Computed values

Ba2FeBiO6 (space group I4/mmm), neutral O vacancy, 30-atom cell by r2SCAN (remark: not the ground state) → density of states within about 0.4 eV of the Fermi level 0.098 states/eV per atom, spin polarisation near the Fermi level 62.90 %, net spin moment of the cell 11.03 μB, largest spin moment on one atom 3.339 μB
B<sub>3</sub>Co<sub>7</sub> (space group No. 186), Fe on the Co site (site 1 of 3), substituted fraction x = 1/28 by HSE06 (remark: doubtful: the cells may be in different spin or electronic states, so their differences needn't come from the stated change) → density of states within about 0.4 eV of the Fermi level 0.190 states/eV per atom, spin polarisation near the Fermi level -8.05 %, net spin moment of the cell 43.74 μB, largest spin moment on one atom 2.789 μB
Al<sub>2</sub>CuIr<sub>2</sub>NiZr<sub>2</sub> (space group No. 115) by HSE06 → density of states within about 0.4 eV of the Fermi level 0.502 states/eV per atom
Ir<sub>3</sub>PdPt<sub>2</sub> (space group No. 2) by vdW-DF2 → density of states within about 0.4 eV of the Fermi level 1.280 states/eV per atom